Y substituting for Hf at the (-111) twin boundary in monoclinic HfO2, substituting for Hf 2.6 Å from the boundary plane, charge -1, one solute atom per 1.32 nm² by r²SCAN (remark: not checked against measurements; no finite-size charge correction; the two grains differ in potential) → segregation energy from a substitutional site in bulk HfO2 (negative if bound) -0.02 eV